AlF<sub>6</sub>KLi<sub>2</sub> in P6<sub>3</sub>mc by r2SCAN meta-GGA -> calculated minimum direct band gap 7.87 eV
NaCa2TiO4 in C2/c by r2SCAN meta-GGA -> calculated minimum direct band gap 0.75 eV
2H-CuO<sub>2</sub>Y in P6<sub>3</sub>/mmc by r2SCAN meta-GGA -> calculated minimum direct band gap 3.01 eV
CuLiO in F-43m by HSE06 hybrid DFT -> calculated minimum direct band gap 0.40 eV
Cl<sub>3</sub>IrS in C2 by HSE06 hybrid DFT -> calculated minimum direct band gap 3.24 eV
NaHS in P21/m by HSE06 hybrid DFT -> calculated minimum direct band gap 4.49 eV
SSe<sub>3</sub>SnTl<sub>4</sub> in P-1 by HSE06 hybrid DFT -> calculated minimum direct band gap 1.79 eV
In4SiS4 in P-421c by DFT (PBE) -> calculated minimum direct band gap 1.04 eV